Simulation summary

crystal; symmetry; system; theory; remark; result
monoclinic SrPbHgO₂Cl₂; Cm, no. 8; -; HLE17; -; hole effective mass (harmonic mean over directions) 2.372 m₀
monoclinic Zn₂MoO₄; C2/c, no. 15; uniaxial strain ε = +1.2% along [010]; DFT (PBEsol); -; "hole effective mass (harmonic mean over directions) 0.312 m₀; strain energy per atom 0.279 meV per atom; uniaxial stress (tension positive) 0.850 GPa"
monoclinic Lu₂Bi₄O₉; C2/m, no. 12; -; EV93; doubtful; hole effective mass (harmonic mean over directions) 2.932 m₀
InS; Pnnm; +0.5% uniaxial strain along [001]; PBEsol+D3(BJ); -; hole effective mass (harmonic mean over directions) 0.648 m₀
monoclinic Rb₃KZn₂Pb₂; Pm, no. 6; (001) biaxial strain, ε∥ = -2.25%, ε⊥ = 0; GLLB-SC; -; hole effective mass (harmonic mean over directions) 1.459 m₀
In2GaAl2As5; I-4m2; -; DFT (r2SCAN); -; "hole effective mass (harmonic mean over directions) 0.161 m₀; Hill shear modulus 37.86 GPa; VRH-averaged elastic modulus E 95.76 GPa; single-crystal elastic constant C11 126.4 GPa; single-crystal elastic constant C12 26.45 GPa"
CaSn2Te3; P-3m1; -2% biaxial strain in the (0001) plane; DFT (r2SCAN); -; "hole effective mass (harmonic mean over directions) 0.116 m₀; strain energy per atom 5.674 meV per atom; average in-plane stress (σxx + σyy)/2 (tensile > 0) -1.390 GPa"
orthorhombic Bi₂WO₆; Aea2, no. 41; (100) biaxial strain, ε∥ = +2%, ε⊥ = 0; DFT (r2SCAN); -; "hole effective mass (harmonic mean over directions) 3.807 m₀; strain energy per atom 4.852 meV per atom; average in-plane stress (σxx + σyy)/2 (tensile > 0) 2.655 GPa"
tetragonal Zr₄O₄TeS₃; I4mm, no. 107; -; DFT (LDA); -; hole effective mass (harmonic mean over directions) 0.527 m₀
triclinic C₄H₂₀Al₄Cl₂P₂O₆; P1̄, no. 2; -; HSE06+D3; doubtful; hole effective mass (harmonic mean over directions) 2.315 m₀
cubic Na₃TeF; Pm3̄m, no. 221; +0.5% (001) biaxial strain; DFT (r2SCAN); doubtful; hole effective mass (harmonic mean over directions) 0.824 m₀
orthorhombic Ba₄BiI₅; Immm, no. 71; -; DFT (r2SCAN); doubtful: the differences between the cells may be largely numerical noise or rounding; hole effective mass (harmonic mean over directions) 0.668 m₀
tetragonal ZrSnSe₂S₂; P4̄, no. 81; at a pressure of 1.5 GPa; DFT (LDA); doubtful; hole effective mass (harmonic mean over directions) 1.039 m₀
cubic KNbN₂; Fd3̄m, no. 227; -; mBEEF; doubtful; hole effective mass (harmonic mean over directions) 0.544 m₀
ScTlTe2O8; P-3m1; -; MS0; doubtful; hole effective mass (harmonic mean over directions) 3.528 m₀
tetragonal Al₅PSb₄; I4̄, no. 82; at a pressure of 3 GPa; DFT (r2SCAN); -; hole effective mass (harmonic mean over directions) 0.275 m₀